{"formula": "Hf2S6Se4Sn3", "sg": "#156", "case": "at 3 GPa", "xc": "r2SCAN+rVV10", "m_e* [m₀]": 0.49}